Computed values

Q: What does HSE06+D3 give for a free-standing 2D crystal of InGa₅TeSe₅ [Cm] (layer count 2) (remark: doubtful)?
A: The valence band maximum below the vacuum level is 5.8 eV.

Q: What does HSE give for the (100) face of GaAl₂N₃ [C2/m] (d_slab = 12.3 Å)?
A: The valence band maximum below the vacuum level is 5.2 eV.

Q: What does GGA-PBEsol give for the (11-20) surface of BaPtTeO6 [P312] (10.5 Å film) (remark: doubtful: the cells may differ in a second way, such as a distortion that only some of them made, so their differences needn't come from the stated change)?
A: The valence band maximum below the vacuum level is 5.5 eV.

Q: What does HISS give for a (001)-cut slab of Sr₂SbBr (≈10-Å-thick layer, film plane {100} in the underlying cubic frame, outermost Sb exchanged for As)?
A: The valence band maximum below the vacuum level is 3.9 eV.

Q: What does r2SCAN+rVV10 give for the (11-20) surface of KNCO [R3m] (12.5 Å film)?
A: The valence band maximum below the vacuum level is 5.8 eV.

Task: estimate the TPSS result for the (010) face of SrN₆ [Fddd] (d_slab = 14.4 Å).
Answer: valence band maximum below the vacuum level 5.6 eV

Q: What does r²SCAN give for the (11-20) surface of Ge2SeTe [R3m] (8.2 Å film)?
A: The valence band maximum below the vacuum level is 5.1 eV.

Q: What does HSE give for the (010) face of CsK₂CdF₅ [Immm] (d_slab = 9.6 Å)?
A: The valence band maximum below the vacuum level is 7.8 eV.

Q: What does HISS give for the (010) face of Ge₂STe [P2₁/m] (d_slab = 6.0 Å)?
A: The valence band maximum below the vacuum level is 5.4 eV.

Task: estimate the HISS+SOC result for the (100) face of LuInO₃ [Pnma] (d_slab = 11.4 Å).
Answer: valence band maximum below the vacuum level 7.4 eV

Q: What does GGA-PBEsol give for the (100) surface of Sn3O4 [Pbam] (14.6 Å film)?
A: The valence band maximum below the vacuum level is 5.3 eV.

Q: What does HSE give for the (112̄0) face of HfTiNi₂Si₂ [R3m] (d_slab = 7.9 Å)?
A: The valence band maximum below the vacuum level is 4.1 eV.

Q: What does mBEEF give for the (100) face of CsRbBi₂S₄ [C2] (d_slab = 7.8 Å)?
A: The valence band maximum below the vacuum level is 4.5 eV.

Q: What does HSEsol give for the (112̄0) face of CaZrO₃ [R3c] (d_slab = 5.6 Å)?
A: The valence band maximum below the vacuum level is 6.7 eV.

Task: estimate the HSE result for the (010) face of K₂TlBr₃ [Immm] (d_slab = 13.1 Å).
Answer: valence band maximum below the vacuum level 6.2 eV

Q: What does r2SCAN+D4 give for the (110) face of MgCd₄O₅ [I4/mmm] (d_slab = 9.3 Å)?
A: The valence band maximum below the vacuum level is 4.7 eV.